DFT results

compound, space group, theory, result
tetragonal ZrTaRu2, "P4/mmm, No. 123", DFT (r2SCAN), calculated density 11.92 g/cc; formation energy ΔE_cp relative to the most competing phases 45 meV per atom; cohesive energy 7.07 eV atom⁻¹; D(E_F) 0.70 per eV per atom
monoclinic MgP4, "P21/c, No. 14", DFT (r2SCAN), modulus of rigidity 42 GPa; Young's modulus (Y) 103 GPa